compound & symmetry & theory & avg. NN distance at the Sc site (3 neighbors) [angstrom] \\
\hline
La2ScSbTe6 & Cm & r2SCAN+D3(BJ) & 2.874 \\